DFT results

Formula & Symmetry & Case & Functional & Result & experiment \\
\hline
tetragonal NbZnGa$_2$ & I4/mmm, no. 139 & - & r2SCAN & enthalpy of formation -0.24 eV atom⁻¹ & - \\
cubic CsLi$_2$Sb & Fm-3m, no. 225 & - & HSE06 & theoretical bandgap energy 1.22 eV & - \\
Li2CdSiO4 & Pnma & - & r2SCAN & mass density 4.11 g/cm³; decomposition energy (negative if stable) -26 meV atom⁻¹; cohesive energy per atom 4.92 eV atom⁻¹ & - \\
TlLu(SO4)2 & R-3 & gap: HSE06, wavelength: 589, thickness: 500 & PBE with spin-orbit coupling, by independent particles and with the shift to HSE06's gap & IPA optical dielectric constant including spin-orbit interaction 3.11 & - \\
Ge2SbTe3Cl & R3m & - & HSE06 & theoretical min. direct gap 1.05 eV & - \\
triclinic Li$_2$SeCl$_6$ & P1, no. 1 & temperature: 400 & PET-MAD & average coefficient of linear thermal expansion between 300 K and 400 K from MD simulations using a universal machine-learning potential 63.9 ×10⁻⁶ K⁻¹; thermal expansion anisotropy (max − min over the cell axes) from 300 K to 400 K in MD with a universal interatomic potential 24.5 ×10⁻⁶ K⁻¹ & - \\
tetragonal ZnBeTe$_2$ & I-42d, no. 122 & - & HSE06 & theoretical bandgap energy 2.78 eV & - \\
NbBr2F & C2/m & - & r²SCAN+rVV10 & mass density 4.77 g/cm³; cohesive energy per atom 4.41 eV atom⁻¹ & - \\
ordered PdI0.5Cl1.5 & P1, No. 1 & temperature: 300, bands: hse06, carriers: holes, doping: 19 & derived from HSE06 and from r²SCAN's bands fitted to HSE06's (with spin-orbit coupling) & theoretical band-gap energy (incl. SOC) 1.33 eV & - \\
orthorhombic Sr(N$_3$)$_2$ & Fddd, no. 70 & compare: mixture & RPBE & V$_{RPBE}$ 16.71 Å³/atom; RPBE enthalpy of formation ΔH$_f$ at 0 K -0.031 eV atom⁻¹ & formation enthalpy = 8.8 kJ/mol (298 K) \\
triclinic Ca$_2$Hg$_3$Zn$_2$F$_{10}$ & P-1, no. 2 & - & HSE06 & theoretical min. direct gap 3.34 eV & - \\
Ta2Se3S3 & P21/m & - & HSE06 with spin-orbit coupling & HSE06 band gap including spin–orbit coupling 0.00 eV; E$_{inv}$ (HSE06, negative for inverted bands) -0.22 eV; HSE06 topological band gap 0.00 eV & - \\
BiAlTe & R-3m & - & HSE06+D3 & net magnetization 0.00 Bohr magnetons per atom & - \\
rhombohedral BaLa$_7$Bi$_8$ & R-3m, no. 166 & - & r²SCAN+rVV10 & volume 37.3 Å³/atom & - \\
monoclinic Ca$_2$SnGeTe$_4$ & Cm, no. 8 & - & DD-r²SCANH with spin-orbit coupling & offset of the lowest direct gap above the band gap computed with DD-r²SCANH 0.06 eV & - \\
CaBe2N2 & P-3m1 & temperature: 300, carriers: holes, doping: 19 & r2SCAN & AMSET hole mobility along the second-best axis at 300 K 133 cm² V⁻¹ s⁻¹; fraction of hole scattering due to polar phonons in the pure crystal at 300 K 89 %; AMSET-calculated mobility at 300 K for a hole concentration of 10¹⁹ cm⁻³ 57 cm² V⁻¹ s⁻¹; AMSET-predicted p-type electrical conductivity at a carrier density of 10¹⁹ cm⁻³ and T = 300 K 92 S/cm; peak p-type ZT at 300 K with an assumed lattice thermal conductivity 0.46; deformation potential E$_{def}$ of the valence band 2.5 eV & - \\